Calculated properties

1. a-Al2O3 with F coverage of 7.2 nm⁻², C atom (bonded to 3 H and N; one of 4 alike) of intact adsorbed SiMe2(NMe2)2, coverage 0.90 per nm²: HSE06 ΔSCF on r2SCAN+rVV10 geometries (remark: its lab check passed, but had no case like this; one small patch, and a learned potential made the glass; the surface is metastable, as it has a lower form) binding energy Eb of the carbon 1s level with respect to the vacuum level of the surface without adsorbates (calibrated to one measured line) 292.63 eV
2. bixbyite-phase Y2O3(111) after hydroxylation, with 3.1 OH/nm² in bridging positions, C atom (in C5H7O2; bonded to 3 H and C; one of 2 alike) of reacted acetylacetone (enol) (split into C5H7O2 (on Y) and H (on O)), coverage 0.52 per nm²: PBEsol ΔSCF on r2SCAN+rVV10 geometries (remark: its lab check passed, but had no case like this; other products may be lower) binding energy Eb of the carbon 1s level with respect to the vacuum level of the surface without adsorbates (calibrated to one measured line) 289.48 eV
3. anatase TiO2(001) hydroxylated to 4.7 terminal OH groups/nm², C atom (in C6H16N2Ti; bonded to 2 H, N and C; one of 2 alike) of the adsorbed product of the step O-H* + O-Ti(NEtMe)3* → (O)2Ti(NEtMe)2* + HNEtMe (earlier: Ti(NEtMe)4 binds at O-H and loses NEtMe as HNEtMe), coverage 0.78 per nm²: r2SCAN ΔSCF on r2SCAN+rVV10 geometries (remark: its lab check passed, but had no case like this; the real surface's full reconstruction is left out; the product may have lower forms) binding energy Eb of the carbon 1s level with respect to the vacuum level of the surface without adsorbates (calibrated to one measured line) 290.98 eV
4. (0001)-oriented AlN with three-quarters of a monolayer of fluorine atoms, referenced to the topmost aluminum layer, C atom (bonded to O and 2 C; one of 2 alike) of intact adsorbed acetylacetone (enol), coverage 1.00 per nm²: HSE06 ΔSCF on r2SCAN+rVV10 geometries (remark: its lab check passed, but had no case like this; the slab has an unscreened polarization field; the slab's own field lowers the top's lines by roughly 0.55 eV against the substrate's; a bond of the surface opens; less sure, as electrons probably drifted into a level that the hole pulls down) binding energy Eb of the carbon 1s level with respect to the vacuum level of the surface without adsorbates (calibrated to one measured line) 294.01 eV
5. Si(100)-2×1 surface saturated with H–Si–Si–OH dimers, all oriented the same way within a row, C atom (in a molecule with no bond to the surface; bonded to 3 H and C) of intact adsorbed HexSH, coverage 0.85 per nm²: PBEsol ΔSCF on r2SCAN+rVV10 geometries (remark: its lab check passed, but had no case like this; the surface is metastable, as it has a lower form) binding energy Eb of the carbon 1s level with respect to the vacuum level of the surface without adsorbates (calibrated to one measured line) 289.20 eV
6. bare 4H-SiC(11-20), C atom (in CH3O; bonded to 3 H and O) of reacted MeOH (split into CH3O (on Si) and H (on C)), coverage 0.93 per nm²: HSE06 ΔSCF on r2SCAN+rVV10 geometries (remark: other products may be lower) binding energy Eb of the carbon 1s level with respect to the vacuum level of the surface without adsorbates (calibrated to one measured line) 291.08 eV, C 1s binding energy shift relative to the substrate peak 3.18 eV
7. fluorinated m-HfO2(-111) slab with 18.3 F atoms per nm² of surface, C atom (bonded to 3 H and C; C-C 1.50 Å) of intact adsorbed Si(OEt)4, coverage 0.76 per nm²: PBEsol ΔSCF on r2SCAN+rVV10 geometries (remark: its lab check passed, but had no case like this; the surface is metastable, as it has a lower form; a bond of the surface opens) binding energy Eb of the carbon 1s level with respect to the vacuum level of the surface without adsorbates (calibrated to one measured line) 291.04 eV
8. β-Si3N4(0001) (6.0 OH/nm², 6.0 NH/nm²), C atom (in C12H33HfN4; bonded to 3 H and C; one of 4 alike) of reacted Hf(NEtMe)4 (turned into C12H33HfN4 (with H from the slab, on O)), coverage 0.67 per nm²: HSE06 ΔSCF on r2SCAN+rVV10 geometries (remark: its lab check passed, but had no case like this; the surface is metastable, as it has a lower form; other products may be lower) binding energy Eb of the carbon 1s level with respect to the vacuum level of the surface without adsorbates (calibrated to one measured line) 290.43 eV
9. bare diamond(100), with symmetric dimers (2×1), surface C atom (bonded to 3 C, and to O of the adsorbate; 0.1 Å above the adsorbate-free surface's top heavy atom) beside intact adsorbed MoO2Cl2, coverage 0.99 per nm²: HSE06 ΔSCF on r2SCAN+rVV10 geometries (remark: its lab check passed, but had no case like this; partly dissociated, with a bond stretched by over 18%) binding energy Eb of the carbon 1s level with respect to the vacuum level of the surface without adsorbates (calibrated to one measured line) 292.26 eV, C 1s binding energy shift relative to the substrate peak 1.26 eV
10. α-cristobalite SiO2(101) surface with 2.4 OSi(CH3)3 and 2.4 OH groups per nm², C atom (in C5H5F3O2; bonded to 3 H and C) of reacted trifluoroacetylacetone (enol) (turned into C6H8F3O2 (with CH3 from the slab, on Si)), coverage 0.61 per nm²: HSE06 ΔSCF on r2SCAN+rVV10 geometries (remark: its lab check passed, but had no case like this; one of several forms of this termination; other products may be lower) binding energy Eb of the carbon 1s level with respect to the vacuum level of the surface without adsorbates (calibrated to one measured line) 290.18 eV
11. Ir(111), with a quarter layer of O in fcc hollows (2×2), C atom (in C3H9AlN; bonded to 3 H and N; one of 3 alike) of reacted AlH3(NMe3) (split into C3H11AlN (on Ir and O) and H (on Ir)), coverage 0.98 per nm²: RPBE ΔSCF on r2SCAN+rVV10 geometries (remark: its lab check passed, but had no case like this; other products may be lower; the hole is probably overscreened in this small cell) C 1s core-level binding energy relative to EF (calibrated against one experimental peak) 286.98 eV
12. hydroxylated (001) surface of monoclinic ZrO2 with 7.5 bridging OH groups per nm², C atom (in C6H16HfN2; bonded to 3 H and N; one of 2 alike) of the adsorbed product of the step O-H* + O-Hf(NEtMe)3* → (O)2Hf(NEtMe)2* + HNEtMe (earlier: Hf(NEtMe)4 binds at O-H and loses NEtMe as HNEtMe), coverage 0.93 per nm²: PBEsol ΔSCF on r2SCAN+rVV10 geometries (remark: its lab check passed, but had no case like this; the product may have lower forms) binding energy Eb of the carbon 1s level with respect to the vacuum level of the surface without adsorbates (calibrated to one measured line) 290.63 eV
13. adsorbate-free Ru (0001) facet, C atom (bonded to O and 2 C, and to Ru of the surface; C-O 1.30 Å, C-C 1.46 to 1.49 Å, C-surface Ru 2.48 Å) of intact adsorbed Ru(acac)3, coverage 0.63 per nm²: PBEsol ΔSCF on r2SCAN+rVV10 geometries (remark: its lab check passed, but had no case like this; partly dissociated, with a bond stretched by over 18%) C 1s core-level binding energy relative to EF (calibrated against one experimental peak) 286.06 eV
14. amorphous Ta2O5 with 4.7 OH per nm², C atom (bonded to 2 H, O and C) of intact adsorbed EtOH, coverage 0.79 per nm²: r2SCAN ΔSCF on r2SCAN+rVV10 geometries (remark: its lab check passed, but had no case like this; one small patch, and a learned potential made the glass; the surface is metastable, as it has a lower form) binding energy Eb of the carbon 1s level with respect to the vacuum level of the surface without adsorbates (calibrated to one measured line) 291.37 eV
15. amorphous InGaZnO4 bearing 6.9 OH groups per square nanometer, C atom (in C5H14NOSn; bonded to H, 2 C and Sn) of the adsorbed product of the step O-Sn(iPr)(NMe2)2* + H2O → O-Sn(iPr)(NMe2)(OH)* + HNMe2 (earlier: Sn(iPr)(NMe2)3 binds at O-H and loses NMe2 as HNMe2), coverage 0.86 per nm²: r2SCAN ΔSCF on r2SCAN+rVV10 geometries (remark: its lab check passed, but had no case like this; one small patch, and a learned potential made the glass; the surface is metastable, as it has a lower form; the product may have lower forms) binding energy Eb of the carbon 1s level with respect to the vacuum level of the surface without adsorbates (calibrated to one measured line) 289.50 eV
16. bare zinc-blende ZnS(110), C atom (bonded to H and 2 C; one of 3 alike) of intact adsorbed pyridine, coverage 0.82 per nm²: HSE06 ΔSCF on r2SCAN+rVV10 geometries (remark: its lab check passed, but had no case like this; less sure, as electrons probably drifted into a level that the hole pulls down) binding energy Eb of the carbon 1s level with respect to the vacuum level of the surface without adsorbates (calibrated to one measured line) 290.88 eV
17. bare Ge(100), with buckled dimers (p(2×2)), C atom (in CH3; bonded to 3 H, and to Ge of the surface; one of 2 alike) of the adsorbed product of the step InMe2* → InMe* + Me* (earlier: InMe3 dissociates at its bond to Me), coverage 0.78 per nm²: HSE06 ΔSCF on r2SCAN+rVV10 geometries (remark: its lab check passed, but had no case like this; the product may have lower forms) binding energy Eb of the carbon 1s level with respect to the vacuum level of the surface without adsorbates (calibrated to one measured line) 288.62 eV
18. adsorbate-free wurtzite-type ZnO(10-10), C atom (in CH3; bonded to 3 H, and to Zn of the surface) of the adsorbed product of the step InMe3 → InMe2* + Me*, coverage 0.75 per nm²: PBEsol ΔSCF on r2SCAN+rVV10 geometries (remark: its lab check passed, but had no case like this; the product may have lower forms) binding energy Eb of the carbon 1s level with respect to the vacuum level of the surface without adsorbates (calibrated to one measured line) 288.00 eV
19. pristine β-Ga2O3(010), C atom (bonded to 3 H and C) of intact adsorbed acetic acid, coverage 0.73 per nm²: r2SCAN ΔSCF on r2SCAN+rVV10 geometries (remark: its lab check passed, but had no case like this; the surface is metastable, as it has a lower form; at best metastable, as a reacted form is lower; a bond of the surface opens) binding energy Eb of the carbon 1s level with respect to the vacuum level of the surface without adsorbates (calibrated to one measured line) 290.24 eV
20. bare TiN(100), C atom (bonded to 2 H, O and C; one of 4 alike) of intact adsorbed Si(OEt)4, coverage 0.86 per nm²: PBEsol ΔSCF on r2SCAN+rVV10 geometries (remark: its lab check passed, but had no case like this; the hole is probably overscreened in this small cell) C 1s core-level binding energy relative to EF (calibrated against one experimental peak) 287.34 eV
21. adsorbate-free W (110) facet, C atom (bonded to 2 H and 2 C; one of 2 alike) of intact adsorbed (benzene)(1,3-cyclohexadiene)ruthenium, coverage 0.88 per nm²: RPBE ΔSCF on r2SCAN+rVV10 geometries (remark: its lab check passed, but had no case like this; partly dissociated, with a bond stretched by over 18%) C 1s core-level binding energy relative to EF (calibrated against one experimental peak) 285.05 eV
22. adsorbate-free Cu (111) facet, C atom (in a molecule with no bond to the surface; bonded to 2 H and 2 C) of intact adsorbed Si(nPr)Cl3, coverage 1.14 per nm²: RPBE ΔSCF on r2SCAN+rVV10 geometries (remark: its lab check passed, but had no case like this; at best metastable, as a reacted form is lower) C 1s core-level binding energy relative to EF (calibrated against one experimental peak) 285.06 eV